First-principles data

Compound, Case, Functional, Remark, Result
ion-pair production in the gas phase (e + GeCl2I → GeClI⁺ + Cl⁻ + e), -, CCSD(T)//ωB97X-D3(BJ), not checked against measurements, reaction threshold energy from thermochemistry at 0 K 7.95 eV
"Cl–Cs pair (neutral atoms, isolated)", "lowest electronic state found, head-on collision, vs. center-of-mass energy", scalar-relativistic r2SCAN, not checked against measurements, classical turning point at 1000 eV 0.593 Å; classical turning point at 3000 eV 0.4005 Å